optB86b-vdW on r2SCAN geometries run on WSi2 (I4/mmm), Al migration by the vacancy mechanism, on Si's site, paired with a vacancy of Si, rich limits set by the pure elements or spontaneous vacancies, ignoring other compounds (remark: the same calculation in r2SCAN missed its lab check; may not be converged with the cell's size; diffusion in real samples may be far faster) finished: activation energy of diffusion with equilibrium vacancies, W-rich = 2.23 eV, activation energy of diffusion with equilibrium vacancies, Si-rich = 2.69 eV
optB86b-vdW on r2SCAN geometries run on cubic RuAl (ruthenium aluminide) (Pm-3m), vacancy-assisted tungsten migration, Al-substitutional, in a pair with V_Al, rich limits at Δμi = 0 or zero vacancy formation energy, whichever is reached first, without other compounds (remark: the same calculation in r2SCAN missed its lab check; the vacancy wasn't relaxed in its final electronic state; diffusion in real samples may be far faster) finished: activation energy of diffusion with equilibrium vacancies, Ru-rich = 6.81 eV, activation energy of diffusion with equilibrium vacancies, Al-rich = 8.07 eV